Al₂B₅N₆P (R3m), -1.5% biaxial strain parallel to (0001) by GGA-PBEsol => calculated band gap 0.00 eV
SrBi2ZrO6 (R3), at 4 GPa by HSE => calculated band gap 4.16 eV
C15 TiCr₂, sheared by +3.38% between the [001] and [110] axes by HSE => calculated band gap 0.00 eV
Ga₄As₂BiP (I4̄), +1.6% biaxial strain parallel to (110) by AM05 => calculated band gap 0.00 eV